Task: estimate the DFT-r2SCAN result for rhombohedral ScInGa₂O₆ (R3).
Answer: formation energy -2.45 eV/atom

Task: estimate the PBE+D3(BJ) result for Pb_In (site 2 of 6) in trigonal In₆Te₃Se₂S (P3m1) (1 in 24) (remark: doubtful: the moment doesn't fit the electron count, so bands are partly filled on this k-mesh).
Answer: calculated E_LUMO − E_HOMO 0.000 eV